Task: estimate the transition-state theory on optB88-vdW//r2SCAN+rVV10 result for the reaction Ru(EtCp)* + H2 → RuH(EtCp)* + H* (with that H on an atom that held the fragment) on AlN(0001), with NH2 on three in four of the top Al atoms and NH3 on the rest, carrying the product of N-H* + Ru(EtCp)(NC4H4) → N-Ru(EtCp)* + pyrrole (10 Pa gas pressure, 1.00 nm² cell) (remark: not checked against measurements; the polar slab has an unscreened field; the precursor's own reaction is doubtful; the product can fall back, so it assumes a further step that takes 1 s).
Answer: lg(r_net / s⁻¹) per site, competing pathways excluded, T = 150 °C -13.2, lg(r_net / s⁻¹) per site, competing pathways excluded, T = 250 °C -12.8, lg(r_net / s⁻¹) per site, competing pathways excluded, T = 350 °C -12.5 and lg(r_net / s⁻¹) per site, competing pathways excluded, T = 450 °C -12.3

Q: What does transition-state theory on optB88-vdW//r2SCAN+rVV10 give for the reaction O-H* + Ru(tmm)(CO)3 → O-Ru(CO)3(tmm·H)* (Ru(tmm)(CO)3 = tricarbonyl(trimethylenemethane)ruthenium) at a full inhibitor layer of benzoic acid (bound by PhCOOH + OH* → C7H5O2* + H2O; 3.4 per nm²) on amorphous SiO2 with 4.1 OH per nm² (1.45 nm² cell, gas at 10 Pa) (remark: not checked against measurements; from a constrained structure, not a true saddle; one patch of a glass that a learned potential made; other bonds change too; the final products' energy is unknown; the slab has a lower form; with estimated vibrations)?
A: The lg(r_net / s⁻¹) per site, competing pathways excluded, T = 150 °C is -29.0, the lg(r_net / s⁻¹) per site, competing pathways excluded, T = 250 °C is -23.8 and the lg(r_net / s⁻¹) per site, competing pathways excluded, T = 350 °C is -20.2.

Task: estimate the transition-state theory on optB88-vdW//r2SCAN+rVV10 result for the reaction Hf(NMe2)4 → C8H23HfN4* + H* (by C-H scission; Hf(NMe2)4 = tetrakis(dimethylamido)hafnium) at a full inhibitor layer of butanethiol (bound by BuSH + OH* → C4H9S* + H2O; 3.8 per nm²) on disordered RuO2 layer on Ru(0001), with 3.8 OH per nm² (a model of ruthenium's native oxide) (1.57 nm² cell, gas at 10 Pa) (remark: not checked against measurements; an unconfirmed saddle; its electronic state is in doubt; one patch of a glass that a learned potential made; the product can fall back, so it assumes a further step that takes 1 s; with estimated vibrations).
Answer: lg(r_net / s⁻¹) per site, competing pathways excluded, T = 150 °C -18.6, lg(r_net / s⁻¹) per site, competing pathways excluded, T = 250 °C -18.5 and lg(r_net / s⁻¹) per site, competing pathways excluded, T = 350 °C -18.5

Task: estimate the transition-state theory on rev-vdW-DF2//r2SCAN+rVV10 result for the reaction HfCp(NMe2)3 → C11H22HfN3* + H* (by C-H scission; HfCp(NMe2)3 = (cyclopentadienyl)tris(dimethylamido)hafnium) at a full inhibitor layer of (dimethylamino)dimethyl(octyl)silane (bound by SiMe2(nOct)(NMe2) → SiC12H28N* + ½ H2; 1.3 per nm²) on bare Cu(111) surface (10 Pa gas pressure, 1.48 nm² cell) (remark: not checked against measurements; a product has no bond to the surface, and might desorb; assumes that the H is carried off; the inhibitors move aside, over an unknown barrier; with estimated vibrations).
Answer: lg(r_net / s⁻¹) per site, competing pathways excluded, T = 150 °C -11.3, lg(r_net / s⁻¹) per site, competing pathways excluded, T = 250 °C -9.6 and lg(r_net / s⁻¹) per site, competing pathways excluded, T = 350 °C -8.5

Task: estimate the transition-state theory on ωB97M-V//r2SCAN+rVV10 result for the reaction OctPO3H2 → C8H18O3P* + H* (by O-H scission; OctPO3H2 = octylphosphonic acid) on a-HfO₂ slab with 6.7 surface OH per nm² (10 Pa gas pressure, 2.39 nm² cell) (remark: r2SCAN+rVV10 missed its lab check on sticking probabilities; a lower path may exist; one patch of a glass that a learned potential made; the product can fall back, so it assumes a further step that takes 1 s; with estimated vibrations).
Answer: lg(r_net / s⁻¹) per site, competing pathways excluded, T = 150 °C 4.2, lg(r_net / s⁻¹) per site, competing pathways excluded, T = 250 °C 3.9, lg(r_net / s⁻¹) per site, competing pathways excluded, T = 350 °C 3.3 and lg(r_net / s⁻¹) per site, competing pathways excluded, T = 450 °C 0.8

Task: estimate the transition-state theory on r2SCAN+rVV10 result for the reaction Ru(PhEt)(Et-chd·H)* + H2 → Ru(Et-chd·H)(H2)* + PhEt (with the co-reactant's H-H bond parted) on amorphous TiO₂ surface with OH groups at a density of 4.1 nm⁻², following the adsorption step Ru(PhEt)(Et-chd) + O-H* → O-Ru(PhEt)(Et-chd·H)* (10 Pa gas pressure, 1.46 nm² cell) (remark: not checked against measurements; a lower path may exist; an approximate top, which may be no true saddle; one patch of a glass that a learned potential made; the precursor's own reaction is doubtful).
Answer: lg(r_net / s⁻¹) per site, competing pathways excluded, T = 150 °C -10.8, lg(r_net / s⁻¹) per site, competing pathways excluded, T = 250 °C -8.0, lg(r_net / s⁻¹) per site, competing pathways excluded, T = 350 °C -6.0 and lg(r_net / s⁻¹) per site, competing pathways excluded, T = 450 °C -4.6

Q: What does transition-state theory on optB88-vdW//r2SCAN+rVV10 give for the reaction O-H* + MoCl5 → O-MoCl4* + HCl at a full inhibitor layer of 3-hexyne (bound by hexyne + H* → C6H11*; 2.7 per nm²), less one molecule per cell, on a-WO₃ surface (4.1 OH nm⁻²) representing the native oxide of tungsten (10 Pa gas pressure, 1.46 nm² cell) (remark: not checked against measurements; from a constrained structure, not a true saddle; one patch of a glass that a learned potential made; the products lie above the transition state; with estimated vibrations)?
A: The lg(r_net / s⁻¹) per site, competing pathways excluded, T = 250 °C is -0.1, the lg(r_net / s⁻¹) per site, competing pathways excluded, T = 400 °C is 0.0 and the lg(r_net / s⁻¹) per site, competing pathways excluded, T = 550 °C is 0.0.

Q: What does transition-state theory on rev-vdW-DF2//r2SCAN+rVV10 give for the reaction NiCp2 → Ni(C5H5)* + C5H5* (NiCp2 = bis(cyclopentadienyl)nickel) at a full inhibitor layer of butanethiol (bound by BuSH → C4H9S* + ½ H2; 5.6 per nm²) on TiN(100) (clean surface) (10 Pa gas pressure, 1.78 nm² cell) (remark: not checked against measurements; from a constrained structure, not a true saddle; the final products' energy is unknown; the inhibitors move aside, over an unknown barrier; the reference layer relaxed to a lower form; with estimated vibrations)?
A: The lg(r_net / s⁻¹) per site, competing pathways excluded, T = 150 °C is -76.7, the lg(r_net / s⁻¹) per site, competing pathways excluded, T = 250 °C is -62.1 and the lg(r_net / s⁻¹) per site, competing pathways excluded, T = 350 °C is -52.0.

Task: estimate the transition-state theory on optB88-vdW//r2SCAN+rVV10 result for the reaction C2H5O* → C2H4 + OH* at a full inhibitor layer of ethanol (bound by EtOH → C2H5O* + ½ H2; 5.9 per nm²) on bare Mo(110) surface (slab cell with a surface area of 1.54 nm²) (remark: r2SCAN+rVV10 missed its lab check on layers' densities and losses; the loss may only thin the layer; the reference surface relaxed to a lower form; with estimated vibrations).
Answer: lg(r_net / s⁻¹) per site, competing pathways excluded, T = 150 °C -5.6, lg(r_net / s⁻¹) per site, competing pathways excluded, T = 250 °C -1.9, lg(r_net / s⁻¹) per site, competing pathways excluded, T = 350 °C 0.6 and lg(r_net / s⁻¹) per site, competing pathways excluded, T = 450 °C 2.3

Task: estimate the transition-state theory on HSE06-D3(BJ)//r2SCAN+rVV10 result for the reaction [C6H6N]* + HfCl4 → Cl* + [C6H6N]HfCl3 at a full inhibitor layer of aniline (bound by aniline + OH* → C6H6N* + H2O; 3.3 per nm²), less one molecule per cell, on (0001) facet of hexagonal La₂O₃ bearing 10.0 hydroxyl (OH) groups per square nanometer (10 Pa gas pressure, 1.20 nm² cell) (remark: not checked against measurements; from a constrained structure, not a true saddle; in the adsorbed product the ligand only bridges to the surface; the constraint may raise the top; the products lie above the transition state; the slab has a lower form; the surface has many forms, and lower ones may exist; with estimated vibrations).
Answer: lg(r_net / s⁻¹) per site, competing pathways excluded, T = 150 °C 1.9, lg(r_net / s⁻¹) per site, competing pathways excluded, T = 250 °C 4.1 and lg(r_net / s⁻¹) per site, competing pathways excluded, T = 350 °C 4.1

Task: estimate the transition-state theory on optB88-vdW//r2SCAN+rVV10 result for the reaction AlEt3 → C6H14Al* + H* (by C-H scission; AlEt3 = triethylaluminium) at a full inhibitor layer of aniline (bound by aniline → C6H6N* + ½ H2; 2.7 per nm²) on bare W(110) surface (10 Pa gas pressure, 1.48 nm² cell) (remark: not checked against measurements; an unconfirmed saddle; assumes that the H is carried off; the inhibitors move aside, over an unknown barrier; with estimated vibrations).
Answer: lg(r_net / s⁻¹) per site, competing pathways excluded, T = 150 °C -7.6, lg(r_net / s⁻¹) per site, competing pathways excluded, T = 250 °C -6.1 and lg(r_net / s⁻¹) per site, competing pathways excluded, T = 350 °C -5.6

Q: What does transition-state theory on rev-vdW-DF2//r2SCAN+rVV10 give for the reaction O-[C3H9Si]* + HfCl4 → O-HfCl3* + [C3H9Si]Cl at a full inhibitor layer of (dimethylamino)trimethylsilane (bound by SiMe3(NMe2) + H* → SiC3H9* + C2H7N; 3.4 per nm²), less one molecule per cell, on Si(100)-(2×1), with one OH and one H on each dimer, and every OH on the same side of the row (1.18 nm² cell, gas at 10 Pa) (remark: not checked against measurements; with estimated vibrations)?
A: The lg(r_net / s⁻¹) per site, competing pathways excluded, T = 150 °C is -15.5, the lg(r_net / s⁻¹) per site, competing pathways excluded, T = 250 °C is -12.8 and the lg(r_net / s⁻¹) per site, competing pathways excluded, T = 350 °C is -10.9.

Task: estimate the transition-state theory on rev-vdW-DF2//r2SCAN+rVV10 result for the reaction Ru(acac)2* + H2 → RuH(acac)* + Hacac on amorphous Ta2O5 with 4.7 OH per nm², carrying the product of O-H* + Ru(acac)3 → O-Ru(acac)2* + Hacac (10 Pa gas pressure, 1.27 nm² cell) (remark: not checked against measurements; a higher saddle may lie on the way; a structure isn't fully relaxed; an unconfirmed saddle; from a constrained structure, not a true saddle; one patch of a glass that a learned potential made; the slab has a lower form).
Answer: lg(r_net / s⁻¹) per site, competing pathways excluded, T = 150 °C -7.7, lg(r_net / s⁻¹) per site, competing pathways excluded, T = 250 °C -5.6, lg(r_net / s⁻¹) per site, competing pathways excluded, T = 350 °C -4.2 and lg(r_net / s⁻¹) per site, competing pathways excluded, T = 450 °C -3.2

Q: What does transition-state theory on rev-vdW-DF2//r2SCAN+rVV10 give for the reaction MoCl5 → MoCl4* + Cl* at a full inhibitor layer of acetic acid (bound by AcOH + OH* → C2H3O2* + H2O; 4.1 per nm²) on amorphous MoO₃ with 4.1 × 10¹⁴ OH/cm² (model of Mo native oxide) (10 Pa gas pressure, 1.46 nm² cell) (remark: not checked against measurements; a product has no bond to the surface, and might desorb; a structure isn't fully relaxed; from a constrained structure, not a true saddle; may be too low, as electrons probably enter the slab's coarsely sampled conduction band; one patch of a glass that a learned potential made; the product can fall back, so it assumes a further step that takes 1 s; the reference layer relaxed to a lower form; the top may be a constrained point on the way into the layer; with estimated vibrations)?
A: The lg(r_net / s⁻¹) per site, competing pathways excluded, T = 250 °C is -1.1, the lg(r_net / s⁻¹) per site, competing pathways excluded, T = 400 °C is -3.9 and the lg(r_net / s⁻¹) per site, competing pathways excluded, T = 550 °C is -5.6.

Q: What does transition-state theory on rev-vdW-DF2//r2SCAN+rVV10 give for the reaction O-H* + Ru(dmbd)(CO)3 → O-Ru(CO)3(dmbd·H)* (Ru(dmbd)(CO)3 = tricarbonyl(2,3-dimethylbutadiene)ruthenium) on a-InGaZnO₄ slab with 6.9 surface OH per nm² (10 Pa gas pressure, 1.16 nm² cell) (remark: this method missed its lab check on sticking probabilities; a lower path may exist; one patch of a glass that a learned potential made; the product can fall back, so it assumes a further step that takes 1 s; the slab has a lower form; with estimated vibrations)?
A: The lg(r_net / s⁻¹) per site, competing pathways excluded, T = 150 °C is -20.7, the lg(r_net / s⁻¹) per site, competing pathways excluded, T = 250 °C is -19.7, the lg(r_net / s⁻¹) per site, competing pathways excluded, T = 350 °C is -19.0 and the lg(r_net / s⁻¹) per site, competing pathways excluded, T = 450 °C is -18.5.

Q: What does transition-state theory on rev-vdW-DF2//r2SCAN+rVV10 give for the reaction O-H* + ZnEt2 → O-ZnEt* + C2H6 (ZnEt2 = diethylzinc) at a full inhibitor layer of aniline (bound by aniline + OH* → C6H6N* + H2O; 4.5 per nm²) on amorphous Al2O3 with 7.2 OH per nm² (1.11 nm² cell, gas at 10 Pa) (remark: not checked against measurements; one patch of a glass that a learned potential made; the slab has a lower form; with estimated vibrations)?
A: The lg(r_net / s⁻¹) per site, competing pathways excluded, T = 150 °C is -21.7, the lg(r_net / s⁻¹) per site, competing pathways excluded, T = 250 °C is -17.8 and the lg(r_net / s⁻¹) per site, competing pathways excluded, T = 350 °C is -15.1.

Q: What does transition-state theory on ωB97M-V//r2SCAN+rVV10 give for the reaction Hf(OtBu)4 → Hf(OtBu)3* + OtBu* (opening one of the surface's Si-N bonds; Hf(OtBu)4 = tetrakis(tert-butoxo)hafnium) on amorphous Si3N4 with 4.3 F and 4.3 NH per nm² (1.16 nm² cell, gas at 10 Pa) (remark: r2SCAN+rVV10 missed its lab check on sticking probabilities; a higher saddle may lie on the way; crowded by its periodic images; its edge-sharing tetrahedra may be unusually reactive; one patch of a glass that a learned potential made; the product can fall back, so it assumes a further step that takes 1 s; the slab has a lower form; with estimated vibrations)?
A: The lg(r_net / s⁻¹) per site, competing pathways excluded, T = 150 °C is -4.3, the lg(r_net / s⁻¹) per site, competing pathways excluded, T = 250 °C is -7.0, the lg(r_net / s⁻¹) per site, competing pathways excluded, T = 350 °C is -8.8 and the lg(r_net / s⁻¹) per site, competing pathways excluded, T = 450 °C is -10.2.

Q: What does transition-state theory on rev-vdW-DF2//r2SCAN+rVV10 give for the reaction C5H7O2* + H2 → Hacac + H* at a full inhibitor layer of acetylacetone (enol) (bound by Hacac → C5H7O2* + ½ H2; 2.4 per nm²) on bare Pt(111) surface (10 Pa gas pressure, 1.67 nm² cell) (remark: r2SCAN+rVV10 missed its lab check on layers' densities and losses; the loss may only thin the layer; the saddle may be that of another motion)?
A: The lg(r_net / s⁻¹) per site, competing pathways excluded, T = 150 °C is -1.0, the lg(r_net / s⁻¹) per site, competing pathways excluded, T = 250 °C is -0.1, the lg(r_net / s⁻¹) per site, competing pathways excluded, T = 350 °C is 0.5 and the lg(r_net / s⁻¹) per site, competing pathways excluded, T = 450 °C is 0.9.

Q: What does transition-state theory on rev-vdW-DF2//r2SCAN+rVV10 give for the reaction CoCp(CO)2 → Co(CO)2* + C5H5* (CoCp(CO)2 = dicarbonyl(cyclopentadienyl)cobalt) at a full inhibitor layer of acetylacetone (enol) (bound by Hacac → C5H7O2* + ½ H2; 2.7 per nm²), less one molecule per cell, on bare Co(0001) surface (10 Pa gas pressure, 1.47 nm² cell) (remark: not checked against measurements; from a constrained structure, not a true saddle; other bonds change too; the product can fall back, so it assumes a further step that takes 1 s; with estimated vibrations)?
A: The lg(r_net / s⁻¹) per site, competing pathways excluded, T = 150 °C is -9.9, the lg(r_net / s⁻¹) per site, competing pathways excluded, T = 250 °C is -7.9 and the lg(r_net / s⁻¹) per site, competing pathways excluded, T = 350 °C is -6.6.

Q: What does transition-state theory on HSE06-D3(BJ)//r2SCAN+rVV10 give for the reaction [C4H9O3P]H* + MoO2Cl2 → [C4H9O3P]MoOCl2(OH)* at a full inhibitor layer of butylphosphonic acid (bound by BuPO3H2 → PC4H10O3* + H*; 2.8 per nm²) on wurtzite CoO(0001) with 5.7 bridging OH per nm² (a model of cobalt's native oxide) (1.40 nm² cell, gas at 10 Pa) (remark: not checked against measurements; a chelated product may be lower; its electronic state is in doubt; the product can fall back, so it assumes a further step that takes 1 s; with estimated vibrations)?
A: The lg(r_net / s⁻¹) per site, competing pathways excluded, T = 250 °C is -8.8, the lg(r_net / s⁻¹) per site, competing pathways excluded, T = 400 °C is -9.7 and the lg(r_net / s⁻¹) per site, competing pathways excluded, T = 550 °C is -10.2.

Q: What does transition-state theory on rev-vdW-DF2//r2SCAN+rVV10 give for the reaction GeCl4 → GeCl3* + Cl* on Si0.5Ge0.5(100)-(2×1), with one H on each dimer atom (1.22 nm² cell, gas at 10 Pa) (remark: this method missed its lab check on sticking probabilities; one random arrangement of the alloy; other bonds change too; with estimated vibrations)?
A: The lg(r_net / s⁻¹) per site, competing pathways excluded, T = 150 °C is -12.8, the lg(r_net / s⁻¹) per site, competing pathways excluded, T = 250 °C is -10.3, the lg(r_net / s⁻¹) per site, competing pathways excluded, T = 350 °C is -8.5 and the lg(r_net / s⁻¹) per site, competing pathways excluded, T = 450 °C is -7.9.

Task: estimate the transition-state theory on optB88-vdW//r2SCAN+rVV10 result for the reaction MoCl5 → MoCl4* + Cl* at a full inhibitor layer of butylphosphonic acid (bound by BuPO3H2 → PC4H10O3* + ½ H2; 5.2 per nm²), less one molecule per cell, on bare cubic TaN(100), distorted (1.54 nm² cell, gas at 10 Pa) (remark: not checked against measurements; each molecule is taken to wait as the bound ion; from a constrained structure, not a true saddle; its electronic state is in doubt; the adsorbed precursor is ionized, so this holds only at about one per cell; the ideal slab's distortion is peculiar to this cell; the product can fall back, so it assumes a further step that takes 1 s; the reference layer relaxed to a lower form; the top may be a constrained point on the way into the layer; with estimated vibrations).
Answer: lg(r_net / s⁻¹) per site, competing pathways excluded, T = 250 °C -3.7, lg(r_net / s⁻¹) per site, competing pathways excluded, T = 400 °C -3.5 and lg(r_net / s⁻¹) per site, competing pathways excluded, T = 550 °C -3.6

Task: estimate the transition-state theory on r2SCAN+rVV10 result for the reaction Cu(hfac)2 → Cu(hfac)* + hfac* (Cu(hfac)2 = bis(hexafluoroacetylacetonato)copper) at a full inhibitor layer of (dimethylamino)trimethylsilane (bound by SiMe3(NMe2) → SiC5H14N* + ½ H2; 1.9 per nm²), less one molecule per cell, on bare Ru(0001) surface (10 Pa gas pressure, 1.57 nm² cell) (remark: not checked against measurements; from a constrained structure, not a true saddle; with estimated vibrations).
Answer: lg(r_net / s⁻¹) per site, competing pathways excluded, T = 150 °C 4.1, lg(r_net / s⁻¹) per site, competing pathways excluded, T = 250 °C 4.0 and lg(r_net / s⁻¹) per site, competing pathways excluded, T = 350 °C 4.0

Task: estimate the transition-state theory on rev-vdW-DF2//r2SCAN+rVV10 result for the reaction O-H* + MoCl5 → O-MoCl4* + HCl at a full inhibitor layer of trimethoxy(propyl)silane (bound by Si(nPr)(OMe)3 + H* → SiC5H13O2* + CH4O; 2.3 per nm²), less one molecule per cell, on hydroxylated m-ZrO₂(1̄11) surface (4.5 bridging OH/nm²) (10 Pa gas pressure, 1.33 nm² cell) (remark: not checked against measurements; other bonds change too; with estimated vibrations).
Answer: lg(r_net / s⁻¹) per site, competing pathways excluded, T = 250 °C 4.1, lg(r_net / s⁻¹) per site, competing pathways excluded, T = 400 °C 4.1 and lg(r_net / s⁻¹) per site, competing pathways excluded, T = 550 °C 4.0